Q: What does r²SCAN+U give for NaMnScO3 (space group R3m)?
A: The bulk elastic modulus is 112 GPa.

Q: What does r²SCAN+U give for Ba2CuSbO6 (space group No. 225)?
A: The bulk elastic modulus is 133 GPa.